With r²SCAN, we obtain for V_O in monoclinic hafnium dioxide (P21/c, monoclinic) (O site in a shell of 3 Hf, mean radius 2.08 Å, charge states +2 and +1 with net moments of 0 μB and 1 μB respectively) (remark: such barriers missed their lab check, and real ones can be far lower) a Marcus-theory energy barrier to electron capture, initial charge +2 of 0.06 eV.
With r²SCAN, we obtain for Mg_Si in diamond cubic silicon (Fd-3m, cubic) (total magnetic moment 2 μB for q = 0 and 1 μB for q = -1) (remark: the spin is unsure; the carrier changes its orbital on the way; such barriers missed their lab check, and real ones can be far lower) a Marcus-theory energy barrier to electron capture, initial charge 0 of 0.59 eV and a non-radiative hole-capture barrier by Marcus theory, starting from charge state -1 of 0.28 eV.
With HISS, we obtain for a Ge_Si-V_N pair in beta-silicon nitride (P63/m, hexagonal) (N site, CN = 3 (Si), d_avg = 1.74 Å, M = 0 μB (q = -1), 1 μB (q = -2), metastable at q = -1) (remark: such barriers missed their lab check, and real ones can be far lower) a Marcus-theory energy barrier to electron capture, initial charge -1 of 0.01 eV.
Calculations on S on Si's site in 4H-SiC (P63mc) (on the quasi-cubic site of Si, net spin 0 μB at charge +2 and 1 μB at charge +1) with DD-r²SCAN (remark: the same atoms are lower as another defect; the carrier changes its orbital on the way; such barriers missed their lab check, and real ones can be far lower) yield a Marcus-theory energy barrier to electron capture, initial charge +2 of 0.02 eV, a classical hole-capture energy barrier from the crossing of the configuration-coordinate curves, initial charge +1 of 0.27 eV and a non-radiative hole-capture barrier by Marcus theory, starting from charge state +1 of 0.23 eV.